Simulation summary

Crystal & Symmetry & Case & Functional & V/N [Å³ per atom] \\
\hline
La₃Pd₄Cu₄ & No. 71 & - & HSE06 & 20 \\
Ti₂VCN₂ & No. 107 & at 8 GPa & PET-OMat-S (machine-learned potential) & 9 \\